Calculated properties

rhombohedral MnNi3Te3Se (R3m); MS1 (remark: doubtful: it includes the strain energy of another functional's geometry); mixing enthalpy with respect to P-43m MnNi3Se4 and P-43m MnNi3Te4 34.78 meV per atom